First-principles data

Ag2CdGeS4 (space group Pmn21) / an optimally tuned hybrid (PBE-based) / tuned short-range Fock exchange fraction α: 26.5 % / spread of the WF selected for tuning: 2.19 Å²
Y7In8AlTe16 (space group R-3m) / HSEsol / heat of formation: -1.02 eV/atom
BiAsSe (space group Pnma) / r2SCAN+rVV10 / heat of formation: -0.19 eV/atom
Ge3TeSe2 (space group P-3m1, No. 164), (0001) face / r2SCAN+rVV10 / work function Φ: 4.31 eV
ZnHgMg2S4 (space group I-4, No. 82) / r2SCAN meta-GGA / atomic volume: 22.5 Å3/atom
ZrLa2Se5 (space group Pnma, No. 62) / r2SCAN meta-GGA / net magnetization: 0.00 Bohr magnetons per atom
PdAcSi (space group P6_3/mmc, No. 194) / r2SCAN meta-GGA / atomic volume: 24.2 Å3/atom
LaGe2 (space group P6/mmm, No. 191), no spin / r2SCAN meta-GGA / heat of formation: -0.70 eV/atom